Calculated properties

* amorphous In-Ga-Zn-O (In:Ga:Zn = 5:1:6), H atom (neighbours Ga at 1.64 Å (which has 3 O), Zn at 1.86 Å (3 O); nearest O at 2.75 and 2.87 Å) at an O vacancy holding one H (charge +1; as H on metal; the missing O was bonded to 1 In, 1 Ga and 1 Zn; nearest metals Ga at 1.8 Å, Zn at 2.0 Å, In at 2.5 Å, Zn at 3.3 Å and In at 3.8 Å): r2SCAN (remark: such values missed their lab check, which had only other elements; a learned potential made the glass) quadrupole coupling C_Q of ²H 0.062 MHz, field-gradient asymmetry η 0.40
* α-Al2O3 in R-3c, substitutional yttrium on the aluminum site, charge +1, spin 1/2, about C1 symmetry, nucleus: O with 3 Al at 1.88 to 1.99 Å, with the most spin: HSE06 net p spin on the atom (in its PAW sphere) 0.550 electrons
* single Cr atom on suspended single-layer 1H-MoTe2 with one V_Te in the top face, adsorbed state for incidence from below: r²SCAN+rVV10 (remark: this method missed its lab check) height above the sheet's mid-plane -3.35 Å
* RuCl(CO)2* → RuCl(CO)* + CO* on Ru(0001): rev-vdW-DF2 Ru-C distance in the transition state (breaking bond) 2.48 Å, magnitude of the transition state's imaginary frequency (rigid slab) 144 cm-1, net Bader charge on the adsorbate in the transition state -0.76 e, zero-point correction to the forward barrier -0.02 eV
* Mo(110)-(2×1) with 0.5 ML of O in threefold hollow sites, C atom (bonded to 2 O and C) of intact adsorbed CF3COOH, surface coverage 0.89 nm⁻²: r²SCAN on r²SCAN+rVV10 geometries (remark: at best metastable, as a reacted form is lower) Bader charge of C (ground state) 1.69 e, Bader charge of C (with the core hole, counting its charge) 0.44 e, adsorbate's gain of Bader electrons with the core hole (which overstates the charge transfer) 1.07
* aqueous cleavage of the Si-Cl bond of Si(OSiH3)2(OH)-Cl (a cluster model of SiO2 with leftover Cl) by water (helped by HF), 1 M etchant, 3 more waters treated explicitly, associative channel: r²SCAN-D4/SMD//B3LYP-D4 (remark: this method missed its lab check) Gibbs energy of the reactant complex relative to the separated reactants (25 °C) 21.1 kJ/mol, Gibbs energy of the first transition state relative to the separated reactants (Si-O forms and H transfer, 25 °C) 43.4 kJ/mol, Gibbs energy of the intermediate relative to the separated reactants (adduct, 25 °C) 32.7 kJ/mol, Gibbs energy of the second transition state relative to the separated reactants (Si-Cl breaks and H transfer, 25 °C) 37.9 kJ/mol, Gibbs energy of the product complex relative to the separated reactants (25 °C) -26.8 kJ/mol
* gaseous Si(OEt)2⁻, doublet, anion of: diethoxosilicon: ωB97X-D3(BJ) (remark: more diffuse functions might bind the anion more; the ion is at best metastable) shortest Si-O distance (center to ligand) 1.719 Å, longest Si-O distance (center to ligand) 1.745 Å, O-Si-O angle 96 degrees
* amorphous InGaZnO4 with a low mass density of 4.75 g cm⁻³, In atom (bonded to 4 O; to 5 O without the defect; 2.43 Å from the defect) at an O vacancy (charge +2; the missing O was bonded to 3 In; nearest metals In at 2.4 Å, In at 2.6 Å, In at 2.9 Å, Zn at 3.1 Å and In at 4.0 Å): LAK on r²SCAN geometries (remark: such values missed their lab check, which had only other elements; a learned potential made the glass) quadrupole coupling C_Q of ¹¹⁵In 318 MHz
* gaseous SiCl3(NHtBu)⁺, doublet, cation of: (tert-butylamino)trichlorosilane: ωB97X-D3(BJ) Hirshfeld charge on the Si atom 0.43 e, Hirshfeld charge on each Cl atom 0.00 e, Hirshfeld charge on the tert-butylamido ligand 0.58 e, Hirshfeld spin population on the Si atom 0.04, Hirshfeld spin population on each Cl atom 0.02, Hirshfeld spin population on the tert-butylamido ligand 0.91
* gas-phase dissociative ionization e⁻ + Br2 → Br⁺ + Br + 2 e⁻, parent molecule: bromine: B2GP-PLYP-D3(BJ)//ωB97X-D3(BJ) (remark: this method's mean absolute error is over its lab check's limit) thermochemical threshold energy at 0 K 13.47 eV
* atomic F adsorbed on Ge(110), with one H on each top Ge atom, coverage 0.74 per nm²: r²SCAN+rVV10 (remark: at best metastable, as a reacted form is lower in r2SCAN+rVV10; a bond of the surface opens) net Bader charge on the adsorbate -0.73 e, vacuum level shift on adsorption 0.47 eV, magnitude of the adsorbate's Hirshfeld spin moment 0.02 μB
* amorphous Ga-Zn oxide (Ga:Zn = 1:2), O atom (bonded to 1 Ga and 2 Zn at 1.81 to 1.94 Å) (the lower in coupling of 2 such), defect-free, quenched sample 1: r2SCAN (remark: such values missed their lab check; a learned potential made the glass; the sign means little, as η is near 1) quadrupole coupling C_Q of ¹⁷O 4.23 MHz, field-gradient asymmetry η 0.98
* titanium carbide Ti2C in Fd-3m, r2SCAN lattice parameters and atomic positions: LAK + Boltzmann transport with a constant relaxation time (remark: the same calculation in r2SCAN missed its lab check on Hall coefficients for a constant mean free path) ordinary weak-field Hall coefficient at 295 K (negative if electron-like) 1.10 ×10⁻¹⁰ m³/C
* H/Si(100)-(2×1) at 1 ML coverage (one H on each dimerized Si), band of the umbrella of CH3 bonded to N (4 modes per cell) at the reacting site after the step Si-H* + HfCp(NMe2)3 → Si-Hf(C5H5)(NMe2)2* + HNMe2, slab model with a cell area of 1.2 nm²: rev-vdW-DF2 (remark: not checked against measurements; the product may have lower forms) infrared intensity (per cell, field normal to the surface) 1.8 km/mol
* the reaction SiCl2N(CH3)2* → N(CH3)2* + SiCl2* on Si-terminated C49-TiSi2(021) (axes a < c < b): harmonic transition-state theory on rev-vdW-DF2 (remark: this method missed its lab check on barriers; the barrier may be too low, as DFT didn't follow the whole path) log10 of the forward rate constant in s⁻¹ (200 °C) 9.4, log10 of the forward rate constant in s⁻¹ (300 °C) 10.1, log10 of the forward rate constant in s⁻¹ (400 °C) 10.6, log10 of the backward rate constant in s⁻¹ (300 °C, per site at unit coverages) 6.9
* Al(C2H5)2Cl(a) → Al(C2H5)Cl(a) + C2H5(a) at the Al-terminated Al3Ta(110) surface: r²SCAN+rVV10//rev-vdW-DF2 (remark: this method puts whole depositions too far uphill) reaction energy (each species adsorbed separately) 0.34 eV